DFT results

Within rev-vdW-DF2, CH3N(CH3)CHCH adsorbed on Al-terminated NiAl(100) (remark: this method missed its lab check) is found to have a formation energy relative to CH<sub>4</sub>(g), NH<sub>3</sub>(g) and H<sub>2</sub>(g) of 2.23 eV.

atomic B adsorbed on Rh(111) precovered with 23.5 B per nm² (1.57 nm² cell) was studied in optB88-vdW//rev-vdW-DF2 (remark: the same calculation in rev-vdW-DF2 missed its lab check on clean surfaces; the surface itself rearranges; the layer has a lower arrangement that the search missed; the search may have missed a lower arrangement of the layer), where its formation energy w.r.t. BH<sub>3</sub>(g) + H<sub>2</sub>(g) equals -1.37 eV.

Within r2SCAN+rVV10//rev-vdW-DF2, adsorbed SiHBr<sub>2</sub> on Si-terminated Mo<sub>5</sub>Si<sub>3</sub>(110) (remark: the same calculation in rev-vdW-DF2 missed its lab check) is found to have a formation energy relative to HBr(g), SiH<sub>4</sub>(g) and H<sub>2</sub>(g) of -3.38 eV.

an In vacancy near the interface of HfO<sub>2</sub> on an In-terminated InAs(001) surface (3.5 Å into the InAs from interface 2, the lower cation-terminated (001) face of InAs against HfO2, at a site bonded to 4 As, Fermi level at the VBM of InAs, against tetragonal In) was studied in HSE06 (remark: one site in one model; a hybrid's energy for a metal is a doubtful reference; not checked against measurements), where its E^f (q = 0) equals 2.96 eV and its E^f (q = -2) equals 4.11 eV.

a near-interface Si vacancy in a pseudomorphic Si<sub>0.5</sub>Ge<sub>0.5</sub>/Si(001) heterostructure (2.0 Å into the Si from interface 1, at a site bonded to 4 Si, Fermi level at the VBM of Si0.5Ge0.5, against Si) was studied in r²SCAN (remark: one site in one model; not checked against measurements), where its E^f (q = -2) equals 4.05 eV.

O at an interstitial site in low-density amorphous InGaZnO<sub>4</sub>, ρ = 5.53 g cm⁻³ (at a site where it rests at charge 0 as a peroxide ion, with O bonded to Zn at 2.06 Å, Ga at 2.28 Å, In at 2.38 Å, and O bonded to Zn at 2.01 Å, In at 2.19 Å, Fermi level at the conduction band minimum, against ½O2) was studied in r²SCAN (remark: a learned potential made the glass; not checked against measurements, and a related check on crystals missed; one site in one model), where its defect formation energy E^f[X^q] for q = 0 equals 0.60 eV and its defect formation energy E^f[X^q] for q = -2 equals -0.83 eV.

CoCl on Al/Co-terminated CoAl(110) at an initial Al adatom coverage of 14.3 × 10¹⁴ cm⁻² (A = 0.91 nm²) was studied in rev-vdW-DF2 (remark: this method missed its lab check on clean surfaces; the surface itself rearranges; an adsorbed state may be short-lived), where its ΔE<sub>f</sub> (vs. Co(s), HCl(g), H<sub>2</sub>(g)) equals -1.19 eV.

Within RPBE//rev-vdW-DF2, C<sub>2</sub>H<sub>5</sub> adsorbed on Ru(0001) already carrying 5.9 CH<sub>3</sub> adsorbates per square nanometre (A = 1.02 nm²) (remark: the same calculation in rev-vdW-DF2 missed its lab check on clean surfaces) is found to have a formation energy w.r.t. CH<sub>4</sub>(g) + H<sub>2</sub>(g) of 2.12 eV and an adsorption energy difference from the bare surface (positive if weaker) of 0.48 eV.